diamond NV⁻ (back-site Si, ¹³C abundance 0.53%, ²⁹Si abundance 10%) at strain ε = (0, 0, +1)%
functional: r²SCAN hyperfine tensors
nuclear-spin quantum memories per color center: 0.303

GaAs: GaAs with 3 As removed, in charge state −1, structure bb0fcb
functional: our DFT code (PBEsol)
ΔE vs. initial structure: -0.01 eV

MnBrCl (Pmmn)
functional: r²SCAN+rVV10
maximum local moment m_max: 4.23 μ_B
saturation magnetisation μ_0M_s: 0.00 T
energy of the lowest non-ferromagnetic order relative to the ferromagnetic state: -75 meV per magnetic atom

PtBe(110) (Pm-3m, No. 221)
functional: DFT-r2SCAN
surface energy γ: 1.74 J m-2

D019 YMg3 (P6_3/mmc, No. 194)
functional: DFT-r2SCAN
volume: 25.1 A^3/atom

silicon containing 10^19.5 In atoms/cm³ and 10^20 Sn atoms/cm³ as grown in a 10^0 bar hydrogen ambient at 550 °C
functional: VASP (PBEsol with hybrid band edges)
decimal logarithm of the hole number density per cubic centimetre: 18.87
acceptor ionization energy EA: 0.0977 eV
log10 of the compensating charge concentration in cm⁻³: 13.74
μ − μ_sat: 1.28 eV

monoclinic Gd2O3, hydrogen interstitial defect
functional: DFT-r2SCAN
change in the cell's net magnetic moment due to a single hydrogen interstitial: 1 μ_B

Mg2TiTa3O12 (Cmm2), (010) surface
functional: DFT-r2SCAN
surface energy γ: 0.75 J m-2

H3C–Si–Si–H dimers at +2% strain
functional: DFT-PBE
destabilization energy from strain and crowding: 0.09 eV per dimer
IP: 4.03 eV

HfInB (P-3m1, No. 164)
functional: DFT-r2SCAN
formation energy: -0.58 eV/atom

Ca2Pd3Ge (R-3m, No. 166)
functional: DFT-r2SCAN
density ρ: 6.99 g/cm^3
decomposition energy (negative if stable): -24 meV/atom
cohesive energy of the solid: 4.20 eV/atom
DOS at EF: 0.27 per eV per atom

Al4AsSb3/GaIn3As4 heterostructure with a cation-first interface and +0% strain in GaIn3As4
functional: VASP (LAK)
remark: positive if it keeps its carrier in the second material
valence band offset: -0.181 eV
conduction band offset (CBO): 0.721 eV

Ho2PtZn (Fm-3m), (110) surface
functional: RPBE
RPBE adsorption energy of N: -0.92 eV

InSe: monolayer InSe with 1 Au and 2 O added, and 1 Se removed, structure 1f8083
functional: our DFT code (PBEsol)
ΔE vs. initial structure: -2.63 eV

Y2Pd6B (Fm-3m)
functional: DFT-r2SCAN
formation energy: -0.84 eV/atom

gamma2′-AuCd
functional: DFT-PBE
formation energy: -0.18 eV/atom
experimental value: AuCd (phase not stated): formation enthalpy -9.28 kcal/mol (298.15 K)